r²SCAN predicts that an ordered alloy with Sb on 1 of 8 As sites in GaAs (space group F-43m) (neutral Ga8As7Sb cell of symmetry F-43m, in shear on (111) along [11-2], other stresses relaxed) has an elastic strain energy per atom at a shear strain of 21% of 95.7 meV atom⁻¹, an elastic strain energy per atom at a shear strain of 24.5% of 124.1 meV atom⁻¹, an elastic strain energy per atom at a shear strain of 28% of 154.0 meV atom⁻¹, an elastic strain energy per atom at a shear strain of 31.5% of 184.8 meV atom⁻¹, an elastic strain energy per atom at a shear strain of 35% of 215.7 meV atom⁻¹ and an elastic strain energy per atom at a shear strain of 38.5% of 246.1 meV atom⁻¹.